At the PBEsol + Boltzmann transport with a constant mean free path level, C14 Laves phase ScRe2 (r2SCAN-relaxed structure) (remark: not checked against measurements) shows a three-axis-averaged transverse orbital Δρ/ρ(0) at Bℓ = 100 T nm (ℓ the mean free path) of 1.9 %, a three-axis-averaged transverse orbital Δρ/ρ(0) at Bℓ = 1000 T nm (ℓ the mean free path) of 47 %, a longitudinal orbital MR (three-axis average, field × mean free path = 100 T nm) of 0.69 % and a longitudinal orbital MR (three-axis average, field × mean free path = 1000 T nm) of 11 %.
According to rev-vdW-DF2, the reaction Mo(CH2CHCH2)Cp(CO)2(g) + 1/8 (CH3)3CNH2(g) → Mo(s) + 11/4 CH3CCH(g) + 1/8 CH3CN(g) + 2 CO(g) (remark: this method missed its lab check, putting depositions too far uphill) has a ΔE_elec of reaction of 6.40 eV, a Δ_rG at 200 °C, p_i = 1 bar for every gas of 3.00 eV, a Δ_rG at 300 °C, p_i = 1 bar for every gas of 2.36 eV and a Δ_rG at 400 °C, p_i = 1 bar for every gas of 1.72 eV.
At the rev-vdW-DF2//r²SCAN+rVV10 level, the reaction Mo(cht)(CO)3 → Mo(cht)(CO)2* + CO (Mo(cht)(CO)3 = tricarbonyl(cycloheptatriene)molybdenum) at a full inhibitor layer of acetic acid (bound by AcOH + OH* → C2H3O2* + H2O; 3.4 per nm²) on amorphous SiO2 with 4.1 OH/nm² (supercell area of 1.45 nm²) (remark: not checked against measurements; a spectator ligand has slipped on or left its metal; one patch of a glass that a learned potential made; the separated products may be too high; the slab has a lower form) shows a reaction energy between isolated reactants and isolated products of 1.80 eV.
According to LAK on r²SCAN geometries, an O vacancy (charge +1; the missing O was bonded to 4 In; nearest metals In at 1.9 Å, In at 2.2 Å, In at 2.3 Å, In at 2.4 Å and Ga at 3.4 Å) in non-crystalline In–Ga–Zn oxide with [In]:[Ga]:[Zn] = 3:1:2 (remark: not checked against measurements; a learned potential made the glass; it may ionize in a larger cell) has an overall ESR hyperfine broadening from In, Ga and H nuclei (standard deviation σ) of 281.1 mT, a standard deviation σ of the entire In, Ga and H hyperfine pattern in ESR after removing the nucleus with the largest contribution of 27.3 mT and a spin participation ratio (as a fraction of a cell of about 170 atoms) of 0.048.
According to r²SCAN+rVV10, 5-atom nickel cluster on the (0001) surface of titanium (without surface reaction) (remark: this method missed its lab check; the slab's magnetism may be an artefact) has an energy of the heaped or upright form less the flat-lying form of 2.04 eV.
According to HISS, self-trapped holes (a peroxide at charge +2) in amorphous Ga-Zn oxide (Ga:Zn = 1:1) (on atoms within a few Å of an O site at the top of the valence band, originally bonded to Zn at 1.89 Å, Zn at 1.90 Å, Zn at 1.91 Å, Fermi level at the conduction band minimum, against the perfect film) (remark: a learned potential made the glass; not checked against measurements, and a related check on crystals missed; a single hole may be bound too weakly; one site in one model; a lower form of another sort isn't counted) has an energy required to form the defect in charge state +1 of 2.87 eV.
According to PBE0-D3(BJ)//ωB97X-D3(BJ), the electron-induced gas-phase heterolytic cleavage of SiF3(OAc) to SiF3⁻ and OAc⁺ with rearrangement of the cation (remark: not checked against measurements) has a thermochemical threshold at 0 K of 10.65 eV.
At the a collision-limit estimate on r²SCAN-D4//PBE0-D3(BJ) level, the gas-phase reaction InH3(SMe2) → InH3 + Me2S (remark: not checked against measurements) shows a log10 of the upper limit to the high-pressure-limit rate constant (s⁻¹) at 200 °C of 8.8, a log10 of the upper limit to the high-pressure-limit rate constant (s⁻¹) at 300 °C of 10.1 and a log10 of the upper limit to the high-pressure-limit rate constant (s⁻¹) at 400 °C of 11.0.
At the r²SCAN-D4//ωB97X-D3(BJ) level, the gas-phase dissociative electron attachment e⁻ + TiMe2 → TiMe + CH3⁻ (remark: not checked against measurements) shows a thermochemical threshold at 0 K of 2.67 eV.
At the rev-vdW-DF2//r²SCAN+rVV10 level, hexafluoroacetylacetone (enol) adsorbed on chlorinated monoclinic HfO2(-111), with 2.3 terminal Cl and 6.9 bridging Cl per nm² (adsorbed without dissociation, 0.76/nm²) (remark: not checked against measurements) shows an adsorption energy, defined as E(adsorbate/surface) − E(surface) − E(free adsorbate) of -0.47 eV.
At the GGA-PBEsol level, wz-Al0.67Sc0.33N with a cation-site Ga concentration of 33.3% (zero external stress, random alloy modelled by one Sc16Al16Ga16N48 SQS, no domain walls) (remark: the same calculation in r2SCAN+rVV10 missed its lab check) shows a d33 of 18.7 pm/V, a d31 of -7.0 pm/V, a d15 of -3.2 pm/V and a thin-film piezoelectric coefficient d33,f along c, substrate-clamped of 10.17 pm/V.
According to rev-vdW-DF2, CH3CH2CH3 adsorbed on Si-terminated CoSi2(111) has a ΔZPVE on adsorption of 0.01 eV, a q_Bader(ads) of -0.04 e, an adsorbate-induced work function change, one adsorbate per 1.12 nm² of -0.08 eV and a top harmonic vibrational frequency of the adsorbed species of 2997 cm⁻¹.
According to detailed balance with unit sticking on optB88-vdW//rev-vdW-DF2, chd adsorbed on Si-terminated TiSi(210) (axes b < c < a) (chd: 1,3-cyclohexadiene) (remark: the same calculation in rev-vdW-DF2 missed its lab check on binding energies) has a log10 k_des (s⁻¹) at 200 °C of 5.9, a log10 k_des (s⁻¹) at 300 °C of 8.0 and a log10 k_des (s⁻¹) at 400 °C of 9.4.
At the r²SCAN level, Si-terminated C54 TiSi2(010) with 8.0 O atoms per nm², deposited at random and annealed (mean of 2 samples, cut with its top layer 0.72 Å above the next (Ti) layer, 163 Å² surface cell, with a the shortest axis and c the longest) (remark: not checked against measurements; the bare face reconstructs in this cell) shows a share of surface-reflected electrons that conserve k∥ of 0.37 and a proportion of electrons scattered into another band on reflection of 0.49.
According to ωB97M-V/C-PCM//B3LYP-D4, the aqueous cleavage of the B-N bond of B(NH2)(OH)-NHB(NH2)2 (a cluster model of boron nitride) by OH⁻ (associative pathway, 3 additional explicit waters, etchant concentration 1 mol/L) (remark: this method missed its lab check) has a Gibbs free energy of the product complex relative to the separated reactants at 25 °C of -5.7 kJ mol⁻¹.
At the PBEsol on HSE06 geometries level, Tc on Ga's site in InGaZnO4 [P2/m] (Ga and Zn ordered in rows, charge +3, spin 1/2, about Cs symmetry) shows an integrated spin density summed over all Ga sites of 0.01 electrons, an integrated spin density summed over all In sites of 0.01 electrons, an integrated spin density summed over all O sites of 0.34 electrons, an integrated spin density summed over all Tc sites of 0.64 electrons and an integrated spin density summed over all Zn sites of 0.00 electrons.
According to a collision-limit estimate on CCSD(T)//PBE0-D3(BJ) with Lindemann falloff, the gas-phase reaction NiF2 → NiF + F (remark: not checked against measurements; the program warned about an electronic state; a large T1 diagnostic) has a log10 of an upper bound on the rate constant in s⁻¹ at 300 °C, in 100 Pa of N2 of -34.2.
At the PBE0-D3(BJ)//ωB97X-D3(BJ) level, gaseous SiEt3 (name: triethylsilicon) (remark: this method's mean absolute error is over its lab check's limit) shows an AEA of 0.85 eV.
According to r²SCAN with HSE06 band edges, substitutional Ir on the In site (IrIn) in cubic In2O3 (8a site, CN = 6 (O), d_avg = 2.18 Å) (remark: a lower state may be missing; a further charge may be stable) has a max. stable charge state q of 3 e and a q_min (lowest stable charge state) of 0.00 e.
At the r²SCAN+rVV10 level, a short-circuited TiN(111)/GaN(0001)/TiN(111) capacitor with a wurtzite film and N-terminated electrodes (sharp-interface monodomain model, 8 cation planes, TiN (NaCl prototype, Fm-3m) strained to the film's in-plane cell) (remark: not checked against measurements; the electrode is strained by up to 6.6%; an electrode reconstructed) shows an out-of-plane zero-field polarization of the structure at the film center, relative to the layered hexagonal phase of 133.5 μC/cm2 and a perpendicular strain ε_⊥ at the centre of the film, measured from bulk with the same in-plane lattice of -0.2 %.
At the harmonic transition-state theory on rev-vdW-DF2 level, the reaction Hdmap* → dmap* + H* on Ni(111) (Hdmap: 1-dimethylamino-2-propanol, dmap: 1-dimethylamino-2-propoxide) (remark: this method missed its lab check on barriers) shows a log10 of the forward rate constant in s⁻¹ at 200 °C of 7.3, a log10 of the forward rate constant in s⁻¹ at 300 °C of 8.1, a log10 of the forward rate constant in s⁻¹ at 400 °C of 8.7, a log10 of the backward rate constant in site⁻¹ s⁻¹ at 300 °C and unit coverages of 1.3 and a base-10 logarithm of the reactive sticking coefficient at 300 °C of -0.6.
According to r²SCAN+rVV10, β-Si3N4(0001) with 6.0 Cl and 6.0 NH per nm² and adsorbed HCl (adsorbed without dissociation, 0.67/nm²) has a total Bader charge summed over the adsorbate atoms, net of nuclear charge of -0.01 e and a vacuum level shift ΔE_vac due to adsorption of 0.23 eV.
According to PBE0-D3(BJ)//ωB97X-D3(BJ), gaseous NiHBr (name: bromohydridonickel) (remark: the singlet is spin-contaminated, so the true gap may differ much) has a relative electronic energy of the singlet (triplet = 0) of 0.52 eV.
According to harmonic transition-state theory on optB88-vdW//rev-vdW-DF2, the reaction Ti(CH3NCH2)(N(CH3)2)Cl2* → Ti(N(CH3)2)Cl2* + CH3NCH2* on N/Ti-terminated TiN(100) (remark: the same calculation in rev-vdW-DF2 missed its lab check on barriers) has a log10 of the forward rate constant in s⁻¹ at 200 °C of 2.2, a log10 of the forward rate constant in s⁻¹ at 300 °C of 4.2, a log10 of the forward rate constant in s⁻¹ at 400 °C of 5.7 and a log10 of the backward rate constant in site⁻¹ s⁻¹ at 300 °C and unit coverages of 11.8.